{"compound": "bare (110)-oriented molybdenum surface", "system": "Si atom (in C5H15N2Si; bonded to 2 N and C, and to 2 Mo of the surface) of reacted SiMe2(NMe2)2 (split into C5H15N2Si (on Mo) and CH3 (on Mo)), θ = 0.89 nm⁻²", "method": "PBEsol ΔSCF on r2SCAN+rVV10 geometries", "remark": "not checked against measurements; other products may be lower", "core-level Si 2p3/2 binding-energy shift (relative to Si bonded to 2 N and 2 C in gaseous SiMe2(NMe2)2, after adding the adsorbate-free surface's work function) [eV]": -0.84}
{"compound": "dried a-SiO2 with strained, exposed Si atoms and 1.4 free OH groups per nm²", "system": "Si atom (bonded to O and 3 C) of intact adsorbed SiMe3(OEt), θ = 0.69 nm⁻²", "method": "PBEsol ΔSCF on r2SCAN+rVV10 geometries", "remark": "not checked against measurements; one small patch, and a learned potential made the glass; the surface is metastable, as it has a lower form", "core-level Si 2p3/2 binding-energy shift (relative to Si bonded to O and 3 C in gaseous SiMe3(OEt)) [eV]": 1.23}
{"compound": "surface-hydroxylated (0001) α-Al2O3 (areal density of bridging OH = 15.3 nm⁻²)", "system": "Si atom (bonded to 2 H and 2 Cl, and to O of the surface) of intact adsorbed SiH2Cl2, θ = 0.73 nm⁻²", "method": "PBEsol ΔSCF on r2SCAN+rVV10 geometries", "remark": "not checked against measurements; a bond of the surface opens", "core-level Si 2p3/2 binding-energy shift (relative to Si bonded to 2 H and 2 Cl in gaseous SiH2Cl2) [eV]": -2.54}
{"compound": "hydroxylated monoclinic HfO2(-111), with 2.3 terminal OH and 2.3 bridging OH per nm²", "system": "Si atom (bonded to 3 H and N, and to 2 O of the surface) of intact adsorbed trisilylamine, coverage 0.76 per nm²", "method": "PBEsol ΔSCF on r2SCAN+rVV10 geometries", "remark": "not checked against measurements", "core-level Si 2p3/2 binding-energy shift (relative to Si bonded to 3 H and N in gaseous SiH3(NSi2H6)) [eV]": -1.34}
{"compound": "clean amorphous InGaZnO4 surface", "system": "Si atom (bonded to H and 3 C) of intact adsorbed SiHMe3, θ = 0.86 nm⁻²", "method": "r2SCAN ΔSCF on r2SCAN+rVV10 geometries", "remark": "not checked against measurements; one small patch, and a learned potential made the glass; at best metastable, as a reacted form is lower", "core-level Si 2p3/2 binding-energy shift (relative to Si bonded to H and 3 C in gaseous SiHMe3) [eV]": 0.66, "initial-state part of the Si 2p3/2 shift (relative to Si bonded to H and 3 C in gaseous SiHMe3) [eV]": 1.89, "final-state (screening) part of the Si 2p3/2 shift (relative to Si bonded to H and 3 C in gaseous SiHMe3) [eV]": -1.23}